Within optB88-vdW//rev-vdW-DF2, the reaction Ru(cod)(CO)3* → Ru(CO)3* + cod* on Ru(0001) precovered with 7.5 NH per nm² (1.59 nm² cell, cod: 1,5-cyclooctadiene) (remark: the same calculation in rev-vdW-DF2 missed its lab check on clean surfaces' barriers; the layer has a lower arrangement that the search missed; only an estimate, as no saddle converged) is found to have an energy of the transition state relative to the gas-phase reactant of -0.83 eV and an energy of the transition state less that on the clean surface, both relative to the gas of 0.88 eV.
The band of the Si-O stretch of OH bonded to Si (mixed with the Si-O stretch of O bonded to Ru and Si; the higher in wavenumber of 2 such; one mode per cell) at the reacting site after the step O-H* + O-Ru(EtCp)* → (O)2Ru* + EtCpH (earlier: Ru(EtCp)(dmpd) binds at O-H and loses dmpd as Hdmpd; dmpd = 2,4-dimethylpentadienyl) on amorphous SiO2 with 4.1 OH/nm² (cell covering 1.5 square nanometres) was studied in rev-vdW-DF2 (remark: one small patch, and a learned potential made the glass; the product may have lower forms), where its mean length of the stretching bonds equals 1.622 Å.
Within harmonic transition-state theory on r²SCAN+rVV10//rev-vdW-DF2, the reaction SiH2I2* → SiHI2* + H* on Si-terminated NbSi2(10-12) precovered with 3.9 N(CH3)2 per nm² (1.53 nm² of surface per periodic cell) (remark: the same calculation in rev-vdW-DF2 missed its lab check on clean surfaces' barriers; an adsorbed state may be short-lived; it may split as it lands; the surface itself rearranges; the layer rearranges into a higher form than its reference, and a lower one may exist; only an estimate, as no saddle converged) is found to have a log10 of the forward rate constant in s⁻¹ (200 °C) of 9.4, a log10 of the forward rate constant in s⁻¹ (300 °C) of 9.9 and a log10 of the forward rate constant in s⁻¹ (400 °C) of 10.2.
Within ωB97M-V/C-PCM//B3LYP-D4, Si–N bond cleavage in Si(OH)3-NHSiH3 (silicon nitride cluster model) via acid hydrolysis with aqueous H3O⁺ (no additional explicit waters, 1 M etchant, associative pathway) (remark: this method missed its lab check; with so few waters the separated reactants lie too high, so the etchant seems too reactive) is found to have a Gibbs energy of the reactant complex relative to the separated reactants (25 °C) of -53.3 kJ/mol, a Gibbs energy of the intermediate relative to the separated reactants (adduct, 25 °C) of -47.3 kJ/mol, a Gibbs energy of the second transition state relative to the separated reactants (Si-N breaks, 25 °C) of 4.5 kJ/mol and a Gibbs energy of the product complex relative to the separated reactants (25 °C) of -118.6 kJ/mol.
Within r²SCAN-D4//ωB97X-D3(BJ), the exchange reaction SiH2I2(g) + TiCl4(g) → SiHClI2(g) + TiHCl3(g) (remark: not checked against measurements) is found to have a reaction enthalpy at 298 K of 97.0 kJ/mol.
the reaction Cu(hfac)(cod)* → Cu(CF3C(O)CC(CF3)O)(cod)* + H* on Al-terminated θ-CuAl2(001) precovered with 21.9 Cu per nm² (1.83 nm² cell, cod: 1,5-cyclooctadiene, hfac: hexafluoroacetylacetonate) was studied in rev-vdW-DF2 (remark: this method missed its lab check on clean surfaces' barriers; the barrier may be far too high, as the path may not begin at the reactant's lowest pose; counts from the reactant's rearranged layer; the top may be too high, as its layer is in a higher form than the reactant's; the layer is metastable; the clean surface was searched harder than the layer; it binds differently on the clean surface), where its energy of the transition state less that on the clean surface, both relative to the gas equals 0.44 eV.
Within r²SCAN+rVV10//rev-vdW-DF2, CH3CH(CH3)OH* → CH3C(CH3)OH* + H* on Ir(111) already carrying 2.9 × 10¹⁴ PF3/cm² (1.03 nm² of surface per periodic cell) (remark: the same calculation in rev-vdW-DF2 missed its lab check on clean surfaces' barriers; any barrier to entering the layer is left out) is found to have an energy of the transition state relative to the gas-phase reactant of -0.31 eV.
Within r²SCAN+rVV10, a C atom (bonded to 3 H and N; C-N 1.49 Å; one of 2 alike) of intact adsorbed Hf(NMe2)4 on Si0.5Ge0.5(100)-2×1 with 1 ML of Cl (one on every dimer atom) (coverage = 0.82/nm2) (remark: one random arrangement of the alloy; at best metastable, as a reacted form is lower) is found to have a shortest bond length C-H of 1.09 Å, a longest bond length C-H of 1.10 Å and a height above the adsorbate-free surface's top heavy atom of 0.5 Å.
An O atom (bonded to 3 In; 3.34 Å from the defect) at interstitial H (charge -1; as H on metal; nearest metals In at 1.8 Å, In at 2.8 Å, Zn at 2.9 Å, Ga at 3.2 Å and In at 3.2 Å) in amorphous indium gallium zinc oxide with an atomic ratio of In:Ga:Zn = 10:1:1 was studied in DFT-r2SCAN (remark: not checked against measurements; a learned potential made the glass; usually not the lowest form at this charge; includes a lasting rearrangement of the glass; without the cell's charged background, about 0.2 eV higher per unit of positive charge; with the core hole its sign may differ), where its initial-state O 1s binding-energy shift (relative to its element's mean in the defect-free film) equals -0.01 eV and its initial-state O 1s binding-energy shift (relative to the same atom without the defect) equals -0.18 eV.
Within DFT-r2SCAN, interstitial Si near the interface of Si4O5N2 on Si(001) (1.6 Å into the Si from interface 1, bonded to 1 N + 1 O + 1 Si at charge +2, bonded to 2 Si at charge -1) (remark: one site in one model; shallow levels aren't counted; the defect moves or rebonds away from this site) is found to have a stable charge across the gap of Si of 0.00 e.
Diffusion of the Mn_Ag-Va_Ag complex in silver (Ag) (path: the lowest for long-range travel) was studied in RPBE (remark: a rival form or path lies close; the same calculation in PBEsol missed its lab check), where its migration volume (positive if pressure raises the barrier) equals 3.9 Å³, its slope of the migration barrier with tensile biaxial strain in the (111) plane (minimum over orientations) equals -26 meV/%, its slope of the migration barrier with tensile biaxial strain in the (111) plane (maximum over orientations) equals -16 meV/%, its slope of the migration barrier with tensile strain under uniaxial stress along [100] (minimum over orientations) equals -43 meV/% and its slope of the migration barrier with tensile strain under uniaxial stress along [100] (maximum over orientations) equals 17 meV/%.
Within r²SCAN+rVV10, a single indium adatom at the B-type step edge, with its triangular microfacet, on palladium (111) (remark: this method missed its lab check on barriers; the slab's magnetism may be an artefact) is found to have a hopping barrier on the upper terrace of 0.105 eV, a hopping barrier along the step's foot of 0.372 eV, a barrier for descending the step by a hop, from its upper edge of 0.429 eV, a Ehrlich-Schwoebel barrier by a hop (descent saddle less terrace saddle) of 0.392 eV, a barrier for descending the step by exchange, from its upper edge of 0.319 eV and a Ehrlich-Schwoebel barrier by exchange (descent saddle less terrace saddle) of 0.282 eV.
chlorine interstitial (Cl_i) in amorphous In-Ga oxide with In:Ga = 1:5 (mean value over the sites) was studied in HSE06 + transition-state theory with r²SCAN prefactors (remark: a learned potential made the glass; not checked against measurements; a lower hop is often missed; one hop doesn't show how mobile it is), where its log10 of the lowest-barrier hop's rate per second (charge -1, Cl moves to another place, at 100 °C) equals -4.2, its log10 of the lowest-barrier hop's rate per second (charge -1, Cl moves to another place, at 250 °C) equals 0.7 and its log10 of the lowest-barrier hop's rate per second (charge -1, Cl moves to another place, at 400 °C) equals 3.4.
Within DFT-r2SCAN, K_Al in aluminum nitride (AlN) (total magnetic moment 0 μB for q = +2 and 1 μB for q = +1) (remark: the spin is unsure; may be a broken-symmetry spin state; this method missed its lab check) is found to have a transition level above valence band (+2/+1) of 0.16 eV and a transition level below conduction band (+2/+1) of 4.75 eV.
The Y_Al-Zn_Al complex in alpha-alumina (space group R-3c, no. 167) (charge +1, spin 1, about C1 symmetry, nucleus: O with 3 Al at 1.89 to 1.96 Å, 2.79 Å from the atom with the most spin) was studied in DD-PBE0 on HSE06 geometries, where its isotropic ¹⁷O hyperfine coupling a equals -29.9 MHz, its axial ¹⁷O hyperfine coupling b (A∥ = a + 2b) equals -56.9 MHz, its quadrupole coupling eQVzz/h of ¹⁷O equals -11.5 MHz and its net spin on the atom (in its Voronoi cell) equals 0.712 electrons.
the exchange reaction Hf(CH3O)4(g) + GeH4(g) → HfH(CH3O)3(g) + GeH3OCH3(g) was studied in collision-limit rate theory on ωB97M-V//ωB97X-D3(BJ) (remark: not checked against measurements; no saddle was found, and the real rate may be far lower), where its log10 of an upper bound on the rate constant in cm³ molecule⁻¹ s⁻¹ (100 °C, high-pressure limit) equals -27.1, its log10 of an upper bound on the rate constant in cm³ molecule⁻¹ s⁻¹ (200 °C, high-pressure limit) equals -22.8, its log10 of an upper bound on the rate constant in cm³ molecule⁻¹ s⁻¹ (300 °C, high-pressure limit) equals -20.0 and its log10 of an upper bound on the rate constant in cm³ molecule⁻¹ s⁻¹ (400 °C, high-pressure limit) equals -18.0.
An O atom (bonded to 2 In and 2 Ga; 3.32 Å from the defect) at an O vacancy holding one H (charge +1; as H on metal; the missing O was bonded to 1 In and 2 Ga; nearest metals Ga at 1.6 Å, In at 2.1 Å, Ga at 2.1 Å, In at 3.5 Å and Ga at 3.7 Å) in amorphous In-Ga oxide (In:Ga = 1:1) was studied in DFT-r2SCAN (remark: such values missed their lab check; a learned potential made the glass; the sign means little, as η is near 1), where its quadrupole coupling C_Q of ¹⁷O equals 2.47 MHz and its field-gradient asymmetry η equals 0.98.
substitutional Ag on the Ni site in amorphous Ni60Nb40 (averaged over the different sites) was studied in RPBE on r²SCAN geometries (remark: not checked against measurements; a learned potential made the glass; only 1 site gave a value; sites were chosen for an easy hop of the host's atom), where its binding energy to a neighbouring Ni vacancy (positive if they attract) equals 0.24 eV and its barrier to hop into a neighbouring Ni vacancy equals 0.06 eV.
An O atom (neighbours Ga at 1.90 Å (which has 5 O), In at 2.10 Å (4 O), In at 2.25 Å (6 O); 2.46 Å from the defect) at an O vacancy with one H 4.1 Å away (charge -1; as H on metal; the missing O was bonded to 1 In and 2 Ga; the metals nearest to the vacant site are In at 1.6 Å, In at 1.6 Å, In at 2.9 Å, In at 3.2 Å and Ga at 3.5 Å) in amorphous oxide of In and Ga in the atomic ratio 2:1 was studied in LAK ΔSCF on r²SCAN geometries (remark: not checked against measurements; a learned potential made the glass; metals trap two of the electrons, and in HSE06 such forms are almost never as stable as charge +1; without the cell's charged background, about 0.2 eV higher per unit of positive charge), where its core-level O 1s binding-energy shift (relative to its element's mean in the defect-free film) equals -1.17 eV.
Within DFT-HSE06, Ag_i in magnesium aluminate spinel (remark: a lower state may be missing; this method missed its lab check) is found to have a highest stable charge of 3 e and a lowest stable charge of -1 e.
Zr in place of one Rh atom 3.7 Å below the Rh(100) surface was studied in RPBE on rescaled rev-vdW-DF2 geometries (remark: the same calculation in rev-vdW-DF2 missed its lab check on pure metals), where its substitution energy (Zr taken from solid Zr, Rh returned to solid Rh) equals -1.98 eV.
Be/Sb co-substituted anatase TiO2 with 1 Be and 2 Sb on the Ti sublattice per 16 f.u. (space group P1, fully optimized lattice, most stable atomic arrangement found) was studied in r²SCAN+rVV10 (remark: not checked against measurements), where its mean bond length of Sb equals 1.965 Å, its effective coordination number of Sb equals 6, its mean bond length of Ti equals 1.943 Å, its effective coordination number of Ti equals 5.8, its mean bond length of Be equals 1.566 Å and its effective coordination number of Be equals 3.
Interstitial N in bixbyite In2O3 (space group Ia-3) (charge +2, spin 1/2, about C1 symmetry, nucleus: In with 5 O at 2.08 to 2.20 Å, 3.49 Å from the atom with the most spin) was studied in DD-PBE0 on HSE06 geometries (remark: the isotropic part lacks core polarization), where its isotropic ¹¹⁵In hyperfine coupling a equals 9.28 MHz and its axial ¹¹⁵In hyperfine coupling b (A∥ = a + 2b) equals 1.63 MHz.
Within DFT-HSE06, Ga on P's site in zinc-blende GaP (space group F-43m) (in its lowest form at each charge) (remark: not checked against measurements) is found to have a lowest principal value of the elastic dipole (positive if it expands the crystal) (charge -1, Fermi level at the valence band top) of 0.5 eV, a middle principal value of the elastic dipole (positive if it expands the crystal) (charge -1, Fermi level at the valence band top) of 6.8 eV and a highest principal value of the elastic dipole (positive if it expands the crystal) (charge -1, Fermi level at the valence band top) of 6.8 eV.
La on Hf's site next to Sc on Hf's site in monoclinic HfO2 (space group P21/c) (charge -1, spin 1/2, about C1 symmetry, nucleus: Sc with 7 O at 2.03 to 2.63 Å, part of the defect, 2.04 Å from the atom with the most spin) was studied in DFT-HSE06 (remark: transition-metal guests' couplings missed their lab check; this charge is never the stable one), where its isotropic ⁴⁵Sc hyperfine coupling a equals -12.4 MHz and its axial ⁴⁵Sc hyperfine coupling b (A∥ = a + 2b) equals 0.92 MHz.
Within PBEsol (partly with r²SCAN force constants) + T-matrix and Boltzmann transport, Zr_Al in aluminum antimonide (AlSb) (charge +1, defect conc. 1E20 cm-3, w/o free-carrier scattering) (remark: the same calculation in r2SCAN missed its lab check on dopants that give free carriers; the defect's scattering is probably a little low) is found to have a lattice thermal conductivity at 300 K (free paths limited by boundaries to 20 nm) of 3.44 W/(m K), a lattice thermal conductivity at 300 K (free paths limited by boundaries to 100 nm) of 6.28 W/(m K) and a lattice thermal conductivity at 300 K (free paths limited by boundaries to 1000 nm) of 10.3 W/(m K).
A surface Ga atom (bonded to 4 O, and to Cl of the adsorbate; 2.3 Å below the adsorbate-free surface's top heavy atom) beside the adsorbed product of the step O-H* + O-ZrCl3* → (O)2ZrCl2* + HCl (earlier: ZrCl4 binds at O-H and loses Cl as HCl) on amorphous InGaZnO4 with 6.9 OH groups/nm² (coverage = 0.86/nm2) was studied in r²SCAN on r²SCAN+rVV10 geometries (remark: one small patch, and a learned potential made the glass; the surface is metastable, as it has a lower form; the product may have lower forms), where its Bader charge of Ga (ground state) equals 1.91 e and its Bader charge of Ga (with the core hole, counting its charge) equals 2.27 e.
Within r²SCAN+rVV10, S-adsorbed Al(100) (θ = 9.4 S/nm², initially adsorbate-free surface) (simulation cell with a 1.27 nm² cross-section parallel to the surface) (remark: a rebuilt layer, which a real surface needn't reach; from a provisional projection) is found to have a mean ICOHP of the intact back bonds to Al before the modification (surface Al bonded to 2 S of the added atoms) of -2.03 eV and a mean ICOHP of the intact back bonds to Al after the modification (surface Al bonded to 2 S of the added atoms) of -1.60 eV.
An N atom (in C12H29N3Ta; bonded to 2 C and Ta; one of 2 alike) of reacted Ta(NtBu)(NEt2)3 (split into C12H29N3Ta (on O and Zr) and C4H10N (on Zr)) on clean m-ZrO2(-111) (coverage = 0.56/nm2) was studied in r²SCAN ΔSCF on r²SCAN+rVV10 geometries (remark: its lab check passed, but had no case like this; other products may be lower), where its core-level N 1s binding energy (from the vacuum level of the adsorbate-free surface, calibrated to one measured line) equals 403.47 eV.
Within PBEsol on rescaled r²SCAN geometries, interstitial Cl in WN (space group Pm-3m) (Cl takes a site of N and pushes that atom out, under 1 bar each of HCl and H2, if no compound forms) (remark: not checked against measurements; the lowest interstitial has a host atom off its site, which may take a high barrier to reach; in the undisturbed crystal it would dissolve less, bind to vacancies much more strongly and perhaps move faster) is found to have a log10 of the solubility in Cl atoms per host atom (100 °C) of -57.7, a log10 of the solubility in Cl atoms per host atom (400 °C) of -34.1 and a log10 of the solubility in Cl atoms per host atom (800 °C) of -23.0.
ML SnSe (structure type: SnS) (at -1% biaxial strain, in a form that is relaxed from a start with the two planes slid opposite ways, and the metals close together between the chalcogens, on the polar form's lattice) was studied in DFT (LDA) (remark: not checked against measurements; it has no polar well), where its energy relative to the polar form equals 334.88 meV per 4-atom cell.
Within harmonic transition-state theory on RPBE//rev-vdW-DF2, AlClF2(ads) → AlClF(ads) + F(ads) on Al-terminated Ni2Al3(10-11) is found to have a log10 of the forward rate constant in s⁻¹ (200 °C) of 8.4, a log10 of the forward rate constant in s⁻¹ (300 °C) of 9.2, a log10 of the forward rate constant in s⁻¹ (400 °C) of 9.8, a log10 of the backward rate constant in s⁻¹ (300 °C, per site at unit coverages) of 10.9 and a log10 of the reaction probability per collision from the gas (300 °C) of 0.0.